Calculated properties

Within r2SCAN + Landauer transport, C at the Σ5 (210)[001] symmetric tilt grain boundary in bcc W (interstitial impurity, 1.11 impurity atoms per nm²) (remark: this method missed its lab check on pure metals' clean boundaries; may not be converged) is found to have a specific resistance added to the clean boundary's of 0.13 fΩ m², a specific resistance of 1.54 fΩ m², a mean electron reflection probability of 56.8 % and a Landauer conductance per area of 0.3686 ×10¹⁵ S/m². Mn_Sc substitutional defect at the Σ3 (112)/[11̄0] symmetric tilt GB in L1₂ Al₃Sc (number of solute atoms per unit GB area = 1.22 nm⁻²) was studied in PBEsol + Landauer transport (remark: the same calculation in r2SCAN missed its lab check on pure metals' clean boundaries; what a magnetic solute adds depends strongly on the functional; may not be converged), where its specific resistance added to the clean boundary's equals 0.14 fΩ m², its specific resistance equals 1.87 fΩ m², its mean electron reflection probability equals 51.4 % and its Landauer conductance per area equals 0.2744 ×10¹⁵ S/m². Ag at the (11-23)[1-100] symmetric tilt grain boundary in hcp Ru (substituting for Ru, 3.63 solute atoms per nm²) was studied in r2SCAN + Landauer transport (remark: this method missed its lab check on pure metals' clean boundaries; may not be converged), where its specific resistance added to the clean boundary's equals 0.028 fΩ m², its specific resistance equals 0.677 fΩ m², its mean electron reflection probability equals 54.1 % and its Landauer conductance per area equals 0.7989 ×10¹⁵ S/m². Within r2SCAN + Landauer transport, tantalum on the Al sublattice at the Σ3 (111)[11̄0] symmetric tilt grain boundary in RuAl with the CsCl structure (number of solute atoms per unit GB area = 6.49 nm⁻²) (remark: this method missed its lab check on pure metals' clean boundaries; the solute hardly binds there; the solute's site lies off the boundary plane; may not be converged) is found to have a specific resistance added to the clean boundary's of 0.55 fΩ m², a specific resistance of 2.05 fΩ m², a mean electron reflection probability of 74.0 % and a Landauer conductance per area of 0.3609 ×10¹⁵ S/m². Ru at the Σ7 (321)[-111] symmetric tilt grain boundary in fcc Ir (substituting for Ir, 1.21 solute atoms per nm²) was studied in r2SCAN + Landauer transport (remark: this method missed its lab check on pure metals' clean boundaries; the solute hardly binds there; the solute's site lies off the boundary plane; may not be converged), where its specific resistance added to the clean boundary's equals 0.024 fΩ m², its specific resistance equals 0.779 fΩ m², its mean electron reflection probability equals 60.9 % and its Landauer conductance per area equals 0.7824 ×10¹⁵ S/m². Ti at the [11̄0]-tilt Σ11 (332) symmetric grain boundary in fcc Al (solute in place of Al, solute density per area 2.67 nm⁻²) was studied in PBEsol + Landauer transport (remark: the same calculation in r2SCAN missed its lab check on pure metals' clean boundaries; may not be converged), where its specific resistance added to the clean boundary's equals 0.233 fΩ m², its specific resistance equals 0.545 fΩ m², its mean electron reflection probability equals 44.4 % and its Landauer conductance per area equals 0.8148 ×10¹⁵ S/m².